formula & space group & case & method & net spin on the atom (in its Voronoi cell) [electrons] \\
\hline
monoclinic hafnium oxide & P21/c & pair made of niobium replacing hafnium and an oxygen vacancy defect, charge 0, spin 1/2, on the O site with 4 Hf at a mean 2.20 Å, about C1 symmetry, nucleus: Hf with 6 O at 2.03 to 2.24 Å, 3.41 Å from the atom with the most spin & DD-PBE0 on HSE06 geometries & 0.002 \\
4H-SiC & P63mc & Be on Si's site next to interstitial O, 4H polytype, charge -1, spin 1/2, on the quasi-cubic site of Si, about Cs symmetry, nucleus: C with 4 Si at 1.86 to 1.90 Å, 2.83 Å from the atom with the most spin, mean of 2 alike & r²SCAN on HSE06 geometries & 0.028 \\